DFT results

| crystal | space group | method | average volume per atom [A^3/atom] |
|---|---|---|---|
| AuZn2 | Fm-3m | PBE+D3 | 18.1 |